DFT results

* trigonal CuNi2P3V18 (P3, no. 143): DFT-HSE06 (remark: doubtful: it includes the strain energy of another functional's geometry) energy of mixing from V6NiP and V6CuP in the P3 structure -0.861 meV/atom